Calculated properties

crystal & space group & functional & Voigt–Reuss–Hill shear modulus [GPa] & Hill-averaged Young's modulus [GPa] & ω_max(Γ) of the simulation cell [1/cm] & ΔH_mix relative to SrCaMgAsSb (Cmc21) and SrCaCdAsSb (Cmc21) [meV atom⁻¹] & Poisson's ratio (Hill) & v_L (polycrystal) [km s⁻¹] \\
\hline
Sr2Ca2MgCdAs2Sb2 & Cm & PET-OMat-S (machine-learned potential) & 22.29 & 55.48 & 252.7 & 0.362 & 0.244 & 3.892 \\